First-principles data

Task: estimate the GGA-PBE result for CsTlIBr2 (P4/mmm).
Answer: E_form -1.1 eV atom⁻¹

Q: What does MACE-MPA-0 (machine-learned potential) give for orthorhombic GaO₃Sc (Pnma, No. 62)?
A: The E_form is -2.8 eV atom⁻¹.